r2SCAN+rVV10 gives a neutral O interstitial in Co9B2Ge4 (space group I-42m) (30-atom cell, from the pure elements) (remark: doubtful: it includes the strain energy of another functional's geometry) a formation energy of 0.47 eV.
HISS gives a neutral I vacancy (VI) (1-fold site) in MnI4 (space group P-1, triclinic) (simulation box of 30 atoms) (remark: doubtful: the k-mesh, or the interpolation on it, may be too coarse) a computed widest gap near the Fermi level of 0.259 eV and a computed gap between filled and empty levels of 0.259 eV.
r²SCAN gives As incorporated on the Fe sublattice (AsFe) in L21 MnFe2Si (1 out of 16) (remark: doubtful: the cells may be in different spin or electronic states, so their differences needn't come from the stated change) a density of states within about 0.4 eV of the Fermi level of 0.691 states/eV per atom, a spin polarisation near the Fermi level of 67.11 %, a net spin moment of the cell of 27.01 μB and a largest spin moment on one atom of 2.833 μB.
LDA gives Ga incorporated on the C sublattice (GaC) in eitelite Na2MgC2O6 (1 out of 8) a computed widest gap near the Fermi level of 4.352 eV and a computed gap between filled and empty levels of 0.000 eV.
PBEsol gives Mn incorporated on the Ru sublattice (MnRu) (next to 4 Al, 1 Pt, 5 Ru and 4 Ti) in TiRu2Pt2Al3 (space group P4mm, tetragonal) (1 out of 8) a density of states within about 0.4 eV of the Fermi level of 0.350 states/eV per atom.
r²SCAN gives HfTi5C3 (space group C2/m, monoclinic) a lattice constant a of 9.700 Å, a lattice constant b of 7.075 Å and a lattice constant c of 7.971 Å.
PBEsol gives neutral O at an interstitial site (O_i) in ordered Hg0.4Zn0.6Se0.4Te0.6 (space group Cm, monoclinic) (supercell size: 30 atoms, reference: pure elements) a formation energy of -0.36 eV.
r²SCAN predicts that Ga incorporated on the In sublattice (GaIn) in InAl2As3 (space group Pmn21, orthorhombic) (1 out of 4) has a lattice constant a of 4.086 Å, a lattice constant b of 12.29 Å, a lattice constant c of 5.771 Å, a mean distance from the doped site to its 4 nearest neighbours of 2.464 Å and a change in volume per atom of -1.808 %.
PBEsol+DMFT predicts that TiAu2Ga (space group P4/mmm) has a largest lasting moment of a d shell in the paramagnet of 0.508 μB, a largest instantaneous moment of a d shell of 1.682 μB and a mass enhancement of the quasiparticles of 1.424.
rev-vdW-DF2 gives W incorporated on the Nb sublattice (WNb) (site 1 of 4) in Ta2Nb4As3P3 (space group Cm, monoclinic) (1 out of 12) (remark: doubtful: it includes the strain energy of another functional's geometry) a substitution energy of 1.28 eV.
HSE06 gives a (11-20)-oriented surface of SrPtTeO6 (space group P312, trigonal) (thickness t = 10.5 Å) a mean distance to the nearest neighbour of 1.963 Å, a distance between the film's outermost nuclei of 9.896 Å and a shortest distance between two atoms of 1.809 Å.
PBEsol gives Rh incorporated on the Os sublattice (RhOs) in CsRb2OsO4 (space group I-4m2, tetragonal) (1 out of 4) a density of states within about 0.4 eV of the Fermi level of 0.484 states/eV per atom, a spin polarisation near the Fermi level of 21.41 %, a net spin moment of the cell of 4.987 μB and a largest spin moment on one atom of 1.328 μB.